{"formula": "monoclinic YSc2ZrN4", "sg": "No. 10", "xc": "r2SCAN", "wavelength (dip in reflectance) [nm]": 660, "reflectance (dip in reflectance) [%]": 1}
{"formula": "trigonal InRh2Te3", "sg": "No. 164", "xc": "r2SCAN", "wavelength (dip in reflectance) [nm]": 580, "reflectance (dip in reflectance) [%]": 50}
{"formula": "hexagonal HfNiZn", "sg": "No. 189", "xc": "r2SCAN", "wavelength (dip in reflectance) [nm]": 740, "reflectance (dip in reflectance) [%]": 45}
{"formula": "orthorhombic YScIr", "sg": "No. 62", "xc": "r2SCAN", "wavelength (dip in reflectance) [nm]": 530, "reflectance (dip in reflectance) [%]": 43}
{"formula": "Sr2AgZn", "sg": "Fm-3m", "xc": "r2SCAN", "wavelength (dip in reflectance) [nm]": 560, "reflectance (dip in reflectance) [%]": 34}
{"formula": "tetragonal CaPd4SnP2", "sg": "No. 123", "xc": "r2SCAN", "wavelength (dip in reflectance) [nm]": 450, "reflectance (dip in reflectance) [%]": 32}
{"formula": "CaZn2In2", "sg": "I4/mmm", "xc": "r2SCAN", "wavelength (dip in reflectance) [nm]": 510, "reflectance (dip in reflectance) [%]": 57}
{"formula": "Ta9Nb2", "sg": "C2/m", "xc": "r2SCAN", "wavelength (dip in reflectance) [nm]": 560, "reflectance (dip in reflectance) [%]": 37}